First-principles data

hexagonal Si₅Th₃ [P6̄2m] by GGA-PBE -> E_form -0.64 eV/atom [lab value: Si5Th3 (P6/mmm): formation enthalpy = -477.6 kJ/mol (298 K)]